Sr₆Ag₃Te₈ (space group #166) / r2SCAN / mean atomic volume: 40.2 Å³/atom